## gaseous VO(OH)2, name: dihydroxooxovanadium
binary-encounter-Bethe (BEB) theory on Hartree-Fock orbitals with an ωB97M-V threshold results
remark: not checked against measurements; its ionization threshold is unsure; Hartree-Fock's electronic state may differ from DFT's
peak total electron-impact ionization cross section: 7.97 Å²
electron energy at the peak of the ionization cross section: 100 eV

## isolated system of one neutral carbon atom and one neutral platinum atom, ΔE = E_pair − ΣE_atom, lowest electronic state identified
scalar-relativistic CCSD(T) results
remark: not checked against measurements; lacks spin-orbit coupling, which matters here
interaction energy (1.4 Å apart): -3.707 eV
interaction energy (1.5 Å apart): -5.726 eV

## bare Cu(100), aniline adsorbed, 1.01 nm² cell, gas at 10 Pa
transition-state theory on rev-vdW-DF2//r2SCAN+rVV10 results
remark: this method missed its lab check on desorption
log10 of the equilibrium fractional coverage by the intact molecule, ignoring reactions (250 °C): -4.8

## otherwise clean Ge(001)-2×1, reaction H* + H* → H2(g) (recombinative desorption) at neighbouring atoms of two dimers in one row (Ge-H and Si-H), 2.56 nm² cell
transition-state theory on r2SCAN+rVV10 results
remark: this method missed its lab check on barriers
log10 of the rate constant of crossing the barrier in s⁻¹ (300 °C): -1.8
log10 of the rate constant of crossing the barrier in s⁻¹ (400 °C): 0.4
log10 of the rate constant of crossing the barrier in s⁻¹ (500 °C): 2.1

## gaseous GaH2(SiMe3)
PBE0-D3(BJ) results
Ga-H distance (centre to ligand): 1.568 Å
Ga-Si distance (centre to ligand): 2.412 Å
intrinsic atomic orbital charge on the central Ga: 0.29 e
Bader charge on the central Ga: 0.81 e

## interstitial H near the interface of Si3N4 on Si(001), 0.5 Å into the Si from interface 1, bonded to 1 N at charge +1, bonded to 2 Si at charge -1
HISS results
remark: one site in one model; the H stays a proton, with its electrons on the stack's own atoms; the same calculation in HSE06 missed its lab check
effective correlation energy U (charge 0): -0.71 eV

## amorphous phase of InGaZnO4 (3 K/ps quench), O atom (bonded to 3 In; 3.92 Å from the defect) at an O vacancy holding one H (charge +1; as H on metal; the missing O was bonded to 1 In, 1 Ga and 2 Zn; nearest metals Ga at 1.9 Å, Zn at 2.1 Å, Zn at 2.5 Å, In at 2.6 Å and Ga at 3.5 Å)
r2SCAN results
remark: not checked against measurements; a learned potential made the glass; without the cell's charged background, about 0.2 eV higher per unit of positive charge; with the core hole its sign may differ
initial-state O 1s binding-energy shift (relative to its element's mean in the defect-free film): -0.55 eV
initial-state O 1s binding-energy shift (relative to the same atom without the defect): 0.02 eV

## Cl atom loss from gaseous BCl2(PH3) upon electron attachment, with rearrangement of the BCl(PH3)⁻ fragment
B2GP-PLYP-D3(BJ)//ωB97X-D3(BJ) results
remark: not checked against measurements
thermochemical threshold energy at 0 K: 1.24 eV